HSE06 predicts that Y at an interstitial site in diamond cubic Si (charge +2, spin 1/2, about C3v symmetry, nucleus: Y with 10 Si at 2.55 to 2.87 Å, part of the defect and with the most spin) (remark: hardly checked against measurements for such a metal; the orbital term is left out, and may be large; the isotropic part lacks core polarization) has a ⁸⁹Y isotropic hyperfine coupling constant of 0.18 MHz and an axial component b of the ⁸⁹Y hyperfine tensor (where A∥ = a + 2b) of -1.90 MHz.

HSE06 gives an Y monovacancy in cubic Y2O3 (space group Ia-3, cubic) (charge -2, spin 1/2, on the Y site with 6 O at a mean 2.28 Å, about C1 symmetry, nucleus: Y with 6 O at 2.23 to 2.32 Å, 2.3 Å from the atom with the most spin) (remark: this charge is never the stable one; the isotropic part lacks core polarization) a ⁸⁹Y isotropic hyperfine coupling constant of 6.52 MHz and an axial component b of the ⁸⁹Y hyperfine tensor (where A∥ = a + 2b) of -0.43 MHz.

HSE06 gives an Y dopant on a Ti site in anatase TiO2 (space group I41/amd, tetragonal) (charge +1, spin 1, about D2d symmetry, nucleus: Y with 6 O at 2.14 to 2.33 Å, part of the defect, 2.33 Å from the atom with the most spin) (remark: a lower, rearranged state exists; the isotropic part lacks core polarization) a ⁸⁹Y isotropic hyperfine coupling constant of 5.09 MHz and an axial component b of the ⁸⁹Y hyperfine tensor (where A∥ = a + 2b) of 0.34 MHz.

DD-PBE0 on HSE06 geometries gives an Y dopant on an In site in bixbyite In2O3 (space group Ia-3, cubic) (charge +1, spin 1/2, on the In site with 6 O at a mean 2.19 Å, about C2 symmetry, nucleus: Y with 6 O at 2.19 to 2.30 Å, part of the defect, 3.69 Å from the atom with the most spin) (remark: the isotropic part lacks core polarization) a ⁸⁹Y isotropic hyperfine coupling constant of 0.09 MHz and an axial component b of the ⁸⁹Y hyperfine tensor (where A∥ = a + 2b) of 0.06 MHz.